Simulation summary

| Compound | Space group | Functional | Result |
|---|---|---|---|
| NbRuPtCu intermetallic | #47 | r2SCAN | theoretical band-gap energy (incl. SOC) 0.00 eV |
| SrCuGa3 intermetallic | #63 | r2SCAN | Cu 3d orbital occupancy per atom 9.7; DOS-weighted average of E − EF over occupied Cu 3d states -3.30 eV; Ga 4s orbital occupancy per atom 1.2; DOS-weighted average of E − EF over occupied Ga 4s states -6.16 eV; Ga 4p orbital occupancy per atom 2.4; DOS-weighted average of E − EF over occupied Ga 4p states -2.93 eV |
| Fe3Co2Pt3 intermetallic | #71 | r2SCAN | unscreened plasma frequency 5.24 eV; root mean square (RMS) electron velocity on the Fermi surface 4.66 ×10⁵ m/s; interconnect figure of merit ρλ 11.3 ×10⁻¹⁶ Ω m²; min. plasma freq. 4.90 eV; maximum plasma frequency 5.56 eV; figure of merit ρλ along the optimal transport axis 9.68 ×10⁻¹⁶ Ω m² |
| YbFePoO6 | #163 | r²SCAN+U | ⟨q_Bader⟩(Yb) 2.26 e; ⟨q_Bader⟩(Fe) 1.94 e; ⟨q_Bader⟩(Po) 3.01 e; ⟨q_Bader⟩(O) -1.20 e |